With r²SCAN+rVV10, we obtain for Fr2CuAsS4 (P-1) a formation energy relative to the convex hull of 16 meV atom⁻¹, a theoretical density of 5.13 g/cm³ and a formation energy E_f calculated with spin–orbit coupling (SOC) of -0.793 eV/atom.